DFT results

electron-induced dipolar dissociation of gaseous Co(SiCl3)(CO) into Co(CO)⁺ and SiCl3⁻ | B2GP-PLYP-D3(BJ)//ωB97X-D3(BJ) (remark: not checked against measurements) | thermochemical threshold E_th(0 K) 7.03 eV
a-Si3N4 slab terminated by NH2 (4.3 nm⁻²) and NH (4.3 nm⁻²), tricarbonyl(1,3-cyclohexadiene)ruthenium adsorbed on a full inhibitor layer of acetic acid (bound by AcOH + NH2* → C2H3O2* + NH3; 4.3 per nm²), less one molecule per cell,, in-plane cell area 1.16 nm² | HSE06-D3(BJ)//r2SCAN+rVV10 (remark: not checked against measurements; one patch of a glass that a learned potential made; the slab has a lower form) | molecular ΔE_ads (negative for binding) -0.75 eV
α-quartz SiO2 [P3221], interstitial H next to interstitial O, in its lowest form at each charge | DFT-HSE06 (remark: not checked against measurements) | Ω_rel for q = +1 with E_F at the valence-band maximum 10.1 Å3 | relaxation volume for q = +1, E_F at the CBM 26.9 Å3 | dE_f/dε_∥ ((001) biaxial strain, tension positive, charge state +1, E_F = E_VBM) -37 meV/% | strain derivative of the defect formation energy for uniaxial stress along [100] (tensile strain positive), charge state +1, E_F at the VBM, minimum over defect orientations -24 meV/% | maximum strain derivative of the defect formation energy over orientations, uniaxial tension along [100], charge state +1, Fermi level at the VBM -6 meV/%
HCOOH/Cu(111) adsorption system | detailed balance with unit sticking on optB88-vdW//rev-vdW-DF2 (remark: the same calculation in rev-vdW-DF2 missed its lab check on binding energies) | log10 of the thermal desorption rate constant k_des in s⁻¹ at 200 °C 11.4 | log10 of the thermal desorption rate constant k_des in s⁻¹ at 300 °C 12.1 | log10 of the thermal desorption rate constant k_des in s⁻¹ at 400 °C 12.6